DFT results

- Sc₂PBi in R-3m, Hf dopant on a Sc site (Hf_Sc), 1 in 14: PBEsol density of states within about 0.4 eV of the Fermi energy 0.544 states/eV per atom
- InAg₅ in R32: r²SCAN density of states within about 0.4 eV of the Fermi energy 0.252 states/eV per atom
- IrBaP in Cmce, (001) slab, 11.5 Å film: HSE06 calculated E_gap 0.00 eV
- ScIn2N3 in P-3m1, (10-10) surface, 5.6 Å film: r²SCAN surface energy γ 2.65 J m-2
- Ga₂Mg, (0001) slab, about 10 Å thick, with Sn for the outermost Ga: rVV10 (remark: doubtful) work function φ 4.64 eV
- Mg5MnS6 in C2/m, Bi substituting for Mn, 1 in 4: r2SCAN+rVV10 max. atomic spin moment m_s 4.511 μB
- Hf2TiN in Immm, (100) surface, 11.3 Å film: PBEsol density of states within about 0.2 eV of the Fermi energy 0.883 states/eV per atom
- Zn₅Rh₂La in Immm: PBEsol frequency of the lowest Γ-point optical mode (negative values denote imaginary frequencies) 59.24 cm⁻¹